Calculated properties

r2SCAN+D3(BJ) run on C₈H₆F₄ [P-1] finished: calculated lowest direct bandgap = 4.142 eV
PBEsol run on LiCa₂CuO₄ [P4/mmm] (remark: doubtful) finished: calculated lowest direct bandgap = 0.678 eV
HSE12s run on magnesium dichloride, sheet, in-plane εxx = εyy = -0.5% finished: calculated lowest direct bandgap = 7.695 eV, orientationally averaged effective hole mass (harmonic average) = 0.929 mₑ, strain energy per atom = 0.335 meV/atom, mean normal membrane stress (tension positive) = -0.262 N/m
GW (G₀W₀@PBE) run on K₂Al₃ [I4/mmm] finished: calculated lowest direct bandgap = 0.874 eV
DD-r2SCANH run on C₁₃H₁₁Br₂N₂Sb [Cm], (001) in-plane biaxial strain of +2% finished: calculated lowest direct bandgap = 4.300 eV
MN15 run on wurtzite gallium(III) arsenide [P6₃mc] finished: calculated lowest direct bandgap = 2.686 eV; vs observed: GaAs (zincblende, F-43m): band gap 1.43 eV
HSE06 run on zinc(II) sulfide [P3m1], (10-10) in-plane biaxial strain of +1% finished: calculated lowest direct bandgap = 3.293 eV; vs observed: unstrained ZnS (zincblende, F-43m): band gap 3.8 eV (direct)
LAK run on Ce₂HfO₆ [P-3m1], uniaxially strained by -3% along [0001], zero transverse strain finished: calculated lowest direct bandgap = 1.973 eV
HSE06 run on Al₂B₄As₃PSb₂ [Cm] finished: calculated lowest direct bandgap = 1.279 eV, orientationally averaged effective hole mass (harmonic average) = 0.272 mₑ
PBEsol run on Ga₂AlB₂N₅ [R3m], P = 9 GPa finished: calculated lowest direct bandgap = 3.467 eV
SOGGA run on CsUO₃Br [P2₁/m] finished: calculated lowest direct bandgap = 1.849 eV
rVV10 run on C₈H₂Cl₄O₄ [C2/m], P = 3 GPa finished: calculated lowest direct bandgap = 3.227 eV